Task: estimate the PBEsol result for Li4Co3OF8 (Cm) (-2% biaxial strain in the (100) plane).
Answer: mean atomic volume 9.1 Å3/atom